DFT results

Cu3Au-type VPt₃, uniaxial strain ∥ [111]: +2%
functional: LAK
remark: doubtful
average electron speed at the Fermi level: 3.141 10⁵ m/s

ordered ScSBr₀.₅I₀.₅ (Pmm2)
functional: r²SCAN+D3(BJ)
direction-averaged hole mass m_h (harmonic mean): 0.481 m_e

ordered Pd₂Ge₀.₅Si₀.₅ (P4mm)
functional: PET-OMat-S (machine-learned potential)
heat of formation: -0.55 eV per atom

Ga3AlAs2Sb2 (Pmm2)
functional: PBEsol
compression modulus: 59 GPa

InAlPAs (Pmm2), -1.5% uniaxial strain along [001]
functional: PBEsol
remark: without LO-TO splitting
highest optical phonon frequency at Γ: 404 cm^-1

BaP (P-6m2), on the lattice of CaP
functional: PBEsol
electronic density of states near the Fermi level (within about 0.2 eV): 0.665 states/eV per atom
average electron speed at the Fermi level: 2.534 10⁵ m/s

NiCuTe (F4̄3m), biaxially strained by -1% in the (001) plane
functional: LDA
atomic volume: 15.9 Å^3/atom

Sr2SeTe (R3m)
functional: PET-OMAD-S (machine-learned potential)
energy relative to the R3̄m phase: 65.98 meV/atom

ZrTi₂AgN (P4/mmm)
functional: HSE06
compression modulus: 174 GPa

LaYIr₂Al (C2)
functional: HSE06
electronic density of states near the Fermi level (within about 0.4 eV): 0.430 states/eV per atom

SrAgSb (P-6m2)
functional: SCAN
calculated bandgap energy: 0.00 eV

Zr₃Pt₃GeSi₂ (Imm2)
functional: WC
remark: doubtful
electron effective mass: 1.10 m_e

W2O3 (P63/mmc)
functional: HSE06+D3(BJ)
electronic density of states near the Fermi level (within about 0.2 eV): 0.406 states/eV per atom

Rh3CuNi4 (P4/mmm), on the lattice of Rh3CuAl4
functional: PBEsol
remark: without LO-TO splitting
highest optical phonon frequency at Γ: 198 cm^-1

WRuAl (P3₁12)
functional: r2SCAN
electronic density of states near the Fermi level (within about 0.2 eV): 0.583 states/eV per atom

LaYCuZn (P4mm)
functional: HSE06
minimum optical phonon frequency ω_min at the Γ point (imaginary modes negative): 76.45 cm^-1